According to HSE06//r2SCAN+rVV10, HBr/TiO2(110) (rutile, 7.8 molecules nm⁻² adsorbed on the clean surface) (surface unit cell of 1.15 nm²) (remark: a rebuilt layer, which a real surface needn't reach; sensitive to the slab's thickness) has a ΔV_vac relative to the unmodified surface, referenced to the bulk-like potential in the slab interior of 1.52 eV.

At the r2SCAN+rVV10 level, initially bare 4H-SiC(11-20), after adsorbing 3.7 Cl per nm² (1.07 nm² cell) (remark: this method missed its lab check on level shifts) shows a ΔV_vac relative to the unmodified surface, referenced to the bulk-like potential in the slab interior of 0.45 eV.

According to r2SCAN+rVV10, initially bare Si(100), with buckled dimers (p(2×2)), after adsorbing 0.8 S per nm² (1.18 nm² cell) (remark: this method missed its lab check on level shifts) has a ΔV_vac relative to the unmodified surface, referenced to the bulk-like potential in the slab interior of 0.05 eV.

At the r2SCAN+rVV10 level, HF-exposed β-Si3N4(0001) with 6.0 OH/nm² and 6.0 NH/nm², after 4.0 HF/nm² had adsorbed (surface unit cell of 1.50 nm²) (remark: a rebuilt layer, which a real surface needn't reach; the starting surface has a lower form) shows a ΔV_vac relative to the unmodified surface, referenced to the bulk-like potential in the slab interior of -0.78 eV.

At the HSE06//r2SCAN+rVV10 level, GaN(10-10), with one OH on each top Ga and one H on each top N, after adsorbing 2.0 HCl per nm² (0.99 nm² cell) shows a ΔV_vac relative to the unmodified surface, referenced to the bulk-like potential in the slab interior of 0.40 eV.

According to rev-vdW-DF2//r2SCAN+rVV10, initially bare hexagonal La2O3(0001), after replacing 5.8 O per nm² by 2 F each (1.20 nm² cell) (remark: a rebuilt layer, which a real surface needn't reach; the slab may be too thin) has a ΔV_vac relative to the unmodified surface, referenced to the bulk-like potential in the slab interior of -0.30 eV.

According to RPBE//r2SCAN+rVV10, a rearranged form of bare monoclinic ZrO2(001), after replacing 0.9 O per nm² by S (1.07 nm² cell) has a ΔV_vac relative to the unmodified surface, referenced to the bulk-like potential in the slab interior of 0.12 eV.

According to HSE06//r2SCAN+rVV10, SrO-ended tetragonal SrTiO3(001) after HCl adsorption at 2.5 per nm² on the bare surface (surface unit cell of 1.21 nm²) has a ΔV_vac relative to the unmodified surface, referenced to the bulk-like potential in the slab interior of 2.93 eV.

According to RPBE//r2SCAN+rVV10, Ge(100)-(2×1), with one Cl on each dimer atom, after adsorbing 0.8 O per nm² (1.28 nm² cell) (remark: a rebuilt layer, which a real surface needn't reach; r2SCAN+rVV10 missed its lab check on level shifts) has a ΔV_vac relative to the unmodified surface, referenced to the bulk-like potential in the slab interior of 0.05 eV.

At the HSE06//r2SCAN+rVV10 level, initially bare rutile GeO2(110), after replacing 3.7 O per nm² by 2 Cl each (1.07 nm² cell) (remark: sensitive to the slab's thickness) shows a ΔV_vac relative to the unmodified surface, referenced to the bulk-like potential in the slab interior of -0.02 eV.

At the HSE06//r2SCAN+rVV10 level, a reconstructed alpha-cristobalite SiO2(101) slab with NH2, 4.9 HF per nm² adsorbed (surface unit cell of 1.63 nm²) (remark: the surface is metastable, as it has a lower form) shows a ΔV_vac relative to the unmodified surface, referenced to the bulk-like potential in the slab interior of -0.01 eV.

At the RPBE//r2SCAN+rVV10 level, the Si0.5Ge0.5(100)-(2×1):Cl surface (one Cl on each dimer atom) with 13.1 O per nm² then adsorbed (surface unit cell of 1.23 nm²) (remark: a rebuilt layer, which a real surface needn't reach; one random arrangement of the alloy; r2SCAN+rVV10 missed its lab check on level shifts) shows a ΔV_vac relative to the unmodified surface, referenced to the bulk-like potential in the slab interior of -0.20 eV.

According to HSE06//r2SCAN+rVV10, initially bare m-WO3(001) after adsorption of 2.8 HF/nm² (surface unit cell of 1.08 nm²) has a ΔV_vac relative to the unmodified surface, referenced to the bulk-like potential in the slab interior of 0.16 eV.

At the HSE06//r2SCAN+rVV10 level, diamond(111), with one H on each top C atom, after adsorbing 13.7 H per nm² (surface unit cell of 0.88 nm²) (remark: a rebuilt layer, which a real surface needn't reach; r2SCAN+rVV10 missed its lab check on level shifts) shows a ΔV_vac relative to the unmodified surface, referenced to the bulk-like potential in the slab interior of -0.04 eV.

According to r2SCAN+rVV10, AlN(0001) (initially 0.75 ML OH + 0.25 ML H2O filling the Al top sites) with 9.0 Br atoms per nm² in place of OH (surface unit cell of 1.00 nm²) (remark: a rebuilt layer, which a real surface needn't reach; the polar slab has an unscreened field; the starting surface has a lower form) has a ΔV_vac relative to the unmodified surface, referenced to the bulk-like potential in the slab interior of 1.90 eV.

At the r2SCAN+rVV10 level, the hydroxylated (111) face of MgO with fluorine in place of 1.1 of the original 13.1 bridge-bonded OH groups per square nanometer (surface unit cell of 0.92 nm²) shows a ΔV_vac relative to the unmodified surface, referenced to the bulk-like potential in the slab interior of 0.28 eV.